[DFT-LDA] CaAsO2Cl (space group P2_1/m): ΔH_f = -2.20 eV atom⁻¹
[PET-OMAD-S (machine-learned potential)] chalcopyrite copper gallium ditelluride (space group I-42d): ΔH_f = -0.22 eV atom⁻¹; vs observed: formation enthalpy -168.2 kJ/mol
[MACE-MPA-0 (machine-learned potential)] CaScLi2Ga2 (space group P-3m1) (remark: without LO-TO splitting): highest Γ-point phonon frequency = 344 cm⁻¹
[DFT (PBEsol)] Ga3AsSb2 (space group P3m1), at p = 8 GPa: electronic DOS in a window of about ±0.2 eV centered on the Fermi energy = 0.026 states/eV per atom
[DFT (r2SCAN)] K2NaZnF6 (space group I4/m) (remark: doubtful): ΔH_f = -2.63 eV atom⁻¹
[hybrid DFT (HSE06)] CdZn4S2Te3 (space group R3m), -0.8% biaxial strain in the (10-10) plane: computed E_g^dir = 1.333 eV, E(ε) − E(0) = 1.024 meV per atom, half-trace of the in-plane stress tensor (compression negative) = -0.779 GPa
[DFT (r2SCAN)] In4AlP3N2 (space group Cm): volume = 20.0 A^3/atom
[MN15-L] Sc2ZrN3 (space group Immm), -0.5% axial strain in the [010] direction: electronic DOS in a window of about ±0.2 eV centered on the Fermi energy = 0.176 states/eV per atom
[hybrid DFT (HSE06)] CoSb2-type iridium dinitride, under biaxial strain of -1.2% in the (010) plane: computed E_g^dir = 1.950 eV, E(ε) − E(0) = 8.553 meV per atom, half-trace of the in-plane stress tensor (compression negative) = -12.99 GPa
[MACE-MPA-0 (machine-learned potential)] CsInS2 (space group I-4m2): ΔH_f = -0.92 eV atom⁻¹
[CHGNet 0.3.0 (machine-learned potential)] beta-tungstia (space group Pbcn) (remark: without LO-TO splitting): highest Γ-point phonon frequency = 1053 cm⁻¹
[DFT (PBEsol)] CoBiS (space group Pmn21): volume = 17.6 A^3/atom